Simulation summary

[r²SCAN's bands fitted to HSE06's (without spin-orbit coupling)] orthorhombic Ra₃GaN₃ in Pnma, orthorhombic, temperature: 900, bands: hse06, carriers: electrons, doping: 19: Eg (HSE06) of the input bands = 1.03 eV
[r²SCAN's bands fitted to HSE06's (without spin-orbit coupling)] orthorhombic KBaBiUO₇ in Imma, orthorhombic, temperature: 900, bands: hse06, carriers: electrons, doping: 19: Eg (HSE06) of the input bands = 2.74 eV